When Mg2Cd5STe6 (space group Cm) is calculated with PBE0-1/3, the theoretical minimum vertical band gap is 2.916 eV.

We ran rev-vdW-DF2 on Ti3PtS4Te4 (space group P2/m) (at the lattice parameters of Hf3PtS4Te4) and found that its electronic DOS in a window of about ±0.4 eV centered on the Fermi energy is 0.467 states/eV per atom.

We ran rVV10 on Hf3TiFe2 (space group Amm2) (on the lattice of Hf3TiRu2) and found that its theoretical electronic band gap is 0.00 eV.

When Fe10Ga5Sn (space group Immm) is calculated with r2SCAN meta-GGA (remark: doubtful: it relaxed to a cell whose proportions differ from the given one's by over 8%), the mean atomic volume is 13.2 A^3/atom.

When Na2YAsO4 (space group P2/m) is calculated with DFT (PBEsol), the mean atomic volume is 12.9 A^3/atom.

We ran r2SCAN meta-GGA on Mg2CdSnSe4 (space group Pmm2) and found that its electronic DOS in a window of about ±0.4 eV centered on the Fermi energy is 0.075 states/eV per atom.

When LiVTe2 (space group P63/mmc) is calculated with optB88-vdW, the formation energy from the elements is -0.54 eV/atom.

We ran TM on Sc9Al3N2 (space group P-3m1) (under 16 GPa) and found that its mean atomic volume is 16.1 A^3/atom.

We ran HSE06 hybrid DFT on TaRu2Al2Ge (space group I4/mmm) and found that its formation energy from the elements is -0.62 eV/atom.

We ran DFT-LDA on Nb3Co2NiSi3 (space group P3m1) (+1% uniaxial strain along [0001]) and found that its theoretical electronic band gap is 0.00 eV.

We ran DFT (PBEsol) on PbTiO3 (space group R-3c) and found that its energy at which optical absorption first reaches 10 per micrometre is 2.654 eV, its reflectance at 589 nm is 28.61 %, its refractive index at 589 nm is 3.300, its 589 nm extinction coefficient is 0.053, its refractive index at 193 nm is 2.263 and its 193 nm extinction coefficient is 2.318. Experimentally, PbTiO3 (P4mm) has a refractive index of 2.6977 (at 589 nm).

We ran DFT (PBEsol) on HfTiN (space group P4/nmm) and found that its electronic DOS in a window of about ±0.2 eV centered on the Fermi energy is 0.516 states/eV per atom, its arithmetic mean of the Voigt and Reuss shear moduli is 118.0 GPa, its Hill-averaged Young's modulus is 295.8 GPa, its C11 is 350.6 GPa, its C12 is 161.6 GPa and its C13 is 126.2 GPa.